Computed values

polar orthorhombic (Pca21) Hf0.5Zr0.5O2 with Sr on 3.12% of the cation sites and compensating vacancies on 1.56% of the O sites, (111) film at -1% biaxial strain, one quasi-random Zr16Hf15SrO63 cell
functional: r²SCAN+rVV10
remark: not checked against measurements
calculated bandgap (counting any defect levels): 4.07 eV

Cl substituting for Co at the Σ5 (310)[001] symmetric tilt grain boundary in fluorite CoSi2, 1.12 at/nm² of solute
functional: PBEsol + Landauer transport
remark: the same calculation in r2SCAN missed its lab check on pure metals' clean boundaries; a lower structure may exist; may not be converged
solute-induced increase in specific grain boundary resistance: 0.040 fΩ m²
specific resistance: 2.27 fΩ m²
average probability of electron reflection: 64.8 %
Landauer conductance per unit area: 0.2850 ×10¹⁵ S/m²

amorphous 2:1:1 indium-gallium-zinc oxide, In atom (bonded to 5 O; to 6 O without the defect; 2.59 Å from the defect) at interstitial H (charge -1; as a hydroxyl; nearest metals In at 2.5 Å, Zn at 2.6 Å, Ga at 2.6 Å, In at 2.6 Å and In at 3.0 Å)
functional: r²SCAN
remark: not checked against measurements; a learned potential made the glass; it may ionize in a larger cell; metals trap two of the electrons, and in HSE06 such forms are almost never as stable as charge +1; includes a lasting rearrangement of the glass; without the cell's charged background, about 0.2 eV higher per unit of positive charge; with the core hole its sign may differ
In 1s binding energy shift without final-state effects, relative to the In average in the defect-free film: 0.17 eV
In 1s binding energy shift in the initial-state approximation, relative to the same atom without the defect: -0.02 eV

tungsten (110) surface with adsorbed C$_{6}$H$_{6}$, surface cell area 1.78 nm²
functional: rev-vdW-DF2
remark: not checked against measurements; a forced packing, past saturation
average adsorption energy per adsorbate at a coverage of 3.9 nm⁻² (negative if bound): -1.05 eV

wurtzite GaN (P63mc), Ga on N's site, in its lowest form at each charge
functional: HSE
remark: not checked against measurements
change in defect formation energy at -1.5% volumetric strain under hydrostatic deformation, charge state 0: 349 meV
change in defect formation energy at +1.5% volumetric strain under hydrostatic deformation, charge state 0: -343 meV
formation energy at -2% (001) biaxial strain relative to the unstrained crystal, q = 0: 462 meV
formation energy at +2% (001) biaxial strain relative to the unstrained crystal, q = 0: -526 meV
formation energy at -1% strain under [100] uniaxial stress relative to the unstrained crystal, charge state 0, energetically most favourable orientation: 78 meV
formation energy at +1% strain under [100] uniaxial stress relative to the unstrained crystal, charge state 0, energetically most favourable orientation: -90 meV

AlN (wurtzite), Mg content 8.33% and Hf content 8.33% of cation sites, zero external stress, random alloy modelled by one Al$_{40}$Mg$_{4}$Hf$_{4}$N$_{48}$ SQS, no domain walls
functional: r²SCAN+rVV10
remark: not checked against measurements
piezoelectric stress coefficient e$_{33}$: 1.91 C/m2
piezoelectric stress coefficient e$_{31}$: -0.67 C/m2
piezoelectric stress coefficient e$_{15}$: -0.31 C/m2
effective thin-film piezoelectric coefficient e$_{31}$,f: -1.40 C/m2

WI adsorbed on Si-terminated tetragonal WSi2(112)
functional: rev-vdW-DF2
smallest bond length between W of the adsorbate and Si of the surface: 2.49 Å
shortest bond from adsorbate W to surface W: 3.22 Å
length of the W–I bond in the adsorbed state: 2.62 Å

amorphous SiO2 of low density, one Ne atom
functional: rev-vdW-DF2 on r²SCAN+rVV10 geometries
remark: not checked against measurements; the glass is a bond-switching model
median over 5 cells of the minimum solution energy (relative to the free gas, negative if bound): -0.09 eV